{"formula": "bare cobalt(0001) versus amorphous SiO2, OH coverage 4.1 nm⁻²", "case": "initial uptake of (ethylcyclopentadienyl)(pyrrolyl)ruthenium with no inhibitor, under 10 Pa of precursor", "xc": "transition-state theory on optB88-vdW//r2SCAN+rVV10 (no better than guessing on published processes)", "remark": "r2SCAN+rVV10 missed its lab check on sticking probabilities; first steps on ideal surfaces, not a film's selectivity; one patch of a glass that a learned potential made; the slab has a lower form; this approach missed its lab check on selectivity; uptake on Co(0001) may be too high; uptake on SiO2 is rough", "log10 of the ratio of the uptake rate on Co(0001) to that on SiO2 at 150 °C": 0.0, "log10 of the ratio of the uptake rate on Co(0001) to that on SiO2 at 350 °C": 2.1}